Computed values

1. amorphous HfO2 with a surface fluorine density of 6.7 nm⁻², Cl atom (in Cl3Si; bonded to Si; one of 3 alike) of reacted SiCl4 (split into Cl3Si (on O) and Cl (on Hf)), 0.84 nm⁻² coverage: r²SCAN+rVV10 (remark: one small patch, and a learned potential made the glass; the surface is metastable, as it has a lower form; other products may be lower) bond length Cl-Si 2.03 Å, height above the adsorbate-free surface's top heavy atom 0.0 Å